Simulation summary

formula & space group & method & result & experiment \\
\hline
sulvanite VCu$_3$S$_4$ & P$\bar{4}$3m & DFT-r2SCAN & D$_{calc}$ 3.95 g/cm³; decomposition energy (negative if stable) -122 meV/atom; cohesive energy E$_c$ 4.24 eV per atom & density 4 g/cm³ (sulvanite) \\
tetragonal Al$_2$Ir$_4$CsGe$_2$ & P4/mmm & DFT-r2SCAN & D$_{calc}$ 10.35 g/cm³; decomposition energy (negative if stable) 116 meV/atom; cohesive energy E$_c$ 5.43 eV per atom; DOS at the Fermi level 0.40 per eV per atom & - \\
orthorhombic CdSe$_2$ & Pbca & r²SCAN+rVV10 & D$_{calc}$ 6.06 g/cm³; decomposition energy (negative if stable) 38 meV/atom; cohesive energy E$_c$ 2.69 eV per atom & - \\
quaternary Heusler SnRhCoMn & - & DFT-r2SCAN & D$_{calc}$ 9.64 g/cm³; decomposition energy (negative if stable) 3 meV/atom; cohesive energy E$_c$ 4.53 eV per atom; DOS at the Fermi level 0.30 per eV per atom & - \\
hexagonal Mo$_2$GeC & P6$_3$/mmc & DFT-r2SCAN & D$_{calc}$ 8.65 g/cm³; decomposition energy (negative if stable) 96 meV/atom; cohesive energy E$_c$ 5.75 eV per atom; DOS at the Fermi level 0.51 per eV per atom & - \\
orthorhombic TaRbN$_2$ & Pna2$_1$ & DFT-r2SCAN & D$_{calc}$ 6.17 g/cm³; decomposition energy (negative if stable) -234 meV/atom; cohesive energy E$_c$ 5.68 eV per atom & - \\
Ti3PtC2 & P63/mmc & DFT-r2SCAN & D$_{calc}$ 8.27 g/cm³; cohesive energy E$_c$ 6.79 eV per atom; DOS at the Fermi level 0.58 per eV per atom & - \\
hexagonal WSi$_2$N$_4$ & P$\bar{6}$m2 & DFT-r2SCAN & D$_{calc}$ 6.62 g/cm³; decomposition energy (negative if stable) -72 meV/atom; cohesive energy E$_c$ 6.32 eV per atom & - \\
rhombohedral Zr$_4$HgN$_3$ & R$\bar{3}$m & DFT-r2SCAN & D$_{calc}$ 8.64 g/cm³; decomposition energy (negative if stable) 14 meV/atom; cohesive energy E$_c$ 6.23 eV per atom; DOS at the Fermi level 0.40 per eV per atom & - \\
tetragonal Mg$_2$K$_4$SiAs$_4$ & I$\bar{4}$2m & r²SCAN+rVV10 & D$_{calc}$ 2.93 g/cm³; decomposition energy (negative if stable) 48 meV/atom; cohesive energy E$_c$ 2.90 eV per atom & - \\
monoclinic In$_2$Au$_{15}$Cu$_2$Nb & C2/m & DFT-HSE06 & D$_{calc}$ 16.32 g/cm³; decomposition energy (negative if stable) 7 meV/atom & - \\
PdPr4O7 & C2/m, No. 12 & r²SCAN+rVV10 & D$_{calc}$ 7.26 g/cm³; decomposition energy (negative if stable) 12 meV/atom & - \\
hexagonal CdKP & P6$_3$/mmc & DFT-r2SCAN & D$_{calc}$ 3.65 g/cm³; decomposition energy (negative if stable) -91 meV/atom; cohesive energy E$_c$ 2.26 eV per atom & - \\
WMoSe4 & Pm & r²SCAN+rVV10 & D$_{calc}$ 7.97 g/cm³; decomposition energy (negative if stable) 1 meV/atom; cohesive energy E$_c$ 4.89 eV per atom & - \\
tetragonal Zn$_8$CdCu$_{15}$BiGe$_7$S$_{32}$ & P$\bar{4}$ & r²SCANh & D$_{calc}$ 4.52 g/cm³; decomposition energy (negative if stable) 24 meV/atom & - \\
orthorhombic Ga$_8$Cu$_3$Mg$_3$ & Immm & DFT-r2SCAN & D$_{calc}$ 5.98 g/cm³; decomposition energy (negative if stable) 31 meV/atom; cohesive energy E$_c$ 2.95 eV per atom; DOS at the Fermi level 0.20 per eV per atom & - \\
Li2HfAl & F-43m & DFT-r2SCAN & D$_{calc}$ 5.21 g/cm³; decomposition energy (negative if stable) 324 meV/atom; cohesive energy E$_c$ 3.19 eV per atom; DOS at the Fermi level 0.64 per eV per atom & - \\
hexagonal SnTa$_2$C & P6$_3$/mmc & DFT-r2SCAN & D$_{calc}$ 13.05 g/cm³; decomposition energy (negative if stable) 146 meV/atom; cohesive energy E$_c$ 7.07 eV per atom; DOS at the Fermi level 0.36 per eV per atom & - \\
orthorhombic Sc$_2$YO$_4$ & Cmcm & DFT-r2SCAN & D$_{calc}$ 4.86 g/cm³; decomposition energy (negative if stable) 32 meV/atom; cohesive energy E$_c$ 7.01 eV per atom; DOS at the Fermi level 0.14 per eV per atom & - \\
monoclinic Mo$_2$AgO$_6$ & Pm & DFT-r2SCAN & D$_{calc}$ 5.29 g/cm³; decomposition energy (negative if stable) 82 meV/atom; cohesive energy E$_c$ 5.22 eV per atom; DOS at the Fermi level 0.15 per eV per atom & - \\
tetragonal ordered Mg$_{0.8}$Zn$_{0.2}$Se & I$\bar{4}$ & r²SCAN+rVV10 & D$_{calc}$ 3.66 g/cm³; cohesive energy E$_c$ 3.56 eV per atom & - \\
Ba2MgSnTe4 & P2/m & DFT-r2SCAN & D$_{calc}$ 5.28 g/cm³; decomposition energy (negative if stable) 104 meV/atom; cohesive energy E$_c$ 3.55 eV per atom & - \\
V3Ni10Zn & C2/m & DFT-r2SCAN & D$_{calc}$ 8.70 g/cm³; cohesive energy E$_c$ 4.63 eV per atom; DOS at the Fermi level 0.54 per eV per atom & - \\
tetragonal In$_7$BAs$_8$S$_{32}$ & P$\bar{4}$ & r²SCAN+rVV10 & D$_{calc}$ 3.41 g/cm³; cohesive energy E$_c$ 3.37 eV per atom & - \\
monoclinic OsCo$_5$Ni$_{10}$Te$_{32}$ & C2/m & DFT-r2SCAN & D$_{calc}$ 7.55 g/cm³; decomposition energy (negative if stable) 14 meV/atom; cohesive energy E$_c$ 3.34 eV per atom; DOS at the Fermi level 0.45 per eV per atom & - \\
alpha-copper(II) orthovanadate & - & r²SCAN+U & D$_{calc}$ 4.50 g/cm³; decomposition energy (negative if stable) 6 meV/atom & density 4.5 g/cm³ (mcbirneyite, calculated from X-ray cell) \\
monoclinic ordered Mg$_{0.25}$Zn$_{1.75}$GeO$_4$ & P2 & DFT-r2SCAN & D$_{calc}$ 5.89 g/cm³; decomposition energy (negative if stable) 0 meV/atom; cohesive energy E$_c$ 4.47 eV per atom & - \\
BaPt4Al4 & P4/nmm & DFT-r2SCAN & D$_{calc}$ 10.39 g/cm³; decomposition energy (negative if stable) 96 meV/atom; cohesive energy E$_c$ 5.31 eV per atom; DOS at the Fermi level 0.31 per eV per atom & - \\
Li7CuCl8 & Fm-3m & DFT-r2SCAN & D$_{calc}$ 2.46 g/cm³; decomposition energy (negative if stable) 28 meV/atom; cohesive energy E$_c$ 3.44 eV per atom & - \\
tetragonal PaBiO$_4$ & I4$_1$/amd & DFT-r2SCAN & D$_{calc}$ 10.21 g/cm³; decomposition energy (negative if stable) 17 meV/atom; cohesive energy E$_c$ 6.17 eV per atom & - \\
monoclinic CuRbSiS$_3$ & C2/m & r²SCAN+rVV10 & D$_{calc}$ 2.96 g/cm³; decomposition energy (negative if stable) 68 meV/atom; cohesive energy E$_c$ 4.05 eV per atom & - \\
orthorhombic CuRbSe & Pnma & r²SCAN+rVV10 & D$_{calc}$ 3.97 g/cm³; decomposition energy (negative if stable) -2 meV/atom; cohesive energy E$_c$ 3.34 eV per atom & - \\